Calculated properties

T2-Ta5SiB2 (I4/mcm) was studied in r2SCAN, where its smallest cell that fits AlN(0001) within 2% equals 67 Å² and its strain at the best simple match to AlN(0001) equals 13.4 %.